DFT results

According to DFT-LDA, Ta2NbAsP2 (space group Cc) (remark: doubtful: it includes the strain energy of another functional's geometry) has an energy of mixing from Nb3AsP2 and Ta3AsP2 in the Fdd2 structure of -0.284 meV/atom.